First-principles data

With rev-vdW-DF2, we obtain for a 4-atom Ta cluster on bare β-Si3N4(0001) (lowest form found, unreacted with the surface) (remark: the same calculation in r2SCAN+rVV10 missed its lab check; an atom lies within the surface; the intact adatom is only metastable; rests on an intact structure that is metastable against reacting with the surface; a cluster fell apart in this method; the surface is metastable, as it has a lower form) a binding energy per atom against isolated adatoms (positive if bound) of -0.63 eV and an energy to detach one atom as an isolated adatom of -0.59 eV.
With DFT-r2SCAN, we obtain for W substituting for Al at the coincidence interface of Al3Sc(111) with Ta-terminated WC-type TaN(0001) (most stable site, one solute atom per 0.87 nm², matched at 1:4 surface cells, rotated by 0°, TaN strained by -1.6% and -1.6%) (remark: an idealized interface, with no sites tried inside the TaN) a shortest W-Ta distance from the solute of 2.76 Å, a shortest W-Al distance from the solute of 2.83 Å, a shortest W-Sc distance from the solute of 2.95 Å, a shortest W-N distance from the solute of 3.65 Å and a Voronoi volume of the W solute of 17.0 Å³.
With DFT-r2SCAN, we obtain for N(O)–Zr(Al) in sapphire (alumina) (charge 0, C1 symmetry, local vibrational mode: the only one, mainly a stretch of Zr-N) a share of the mode's kinetic energy (on the defect's N) of 0.77, a share of the mode's kinetic energy (on a Zr 1.91 Å from the defect's N) of 0.04 and an angle of the motion from the c axis (for the defect's N) of 59 degrees.
With r²SCAN+rVV10, we obtain for monoclinic (P21/c) Hf0.25Zr0.75O2 with La on 6.25% of the cation sites and compensating vacancies on 1.56% of the O sites (stress-free, one quasi-random Zr23Hf7La2O63 cell) a mean static permittivity (at fixed strain) of 20.0, a lowest principal static permittivity (at fixed strain) of 16.6, a middle principal static permittivity (at fixed strain) of 21.1 and a highest principal static permittivity (at fixed strain) of 22.3.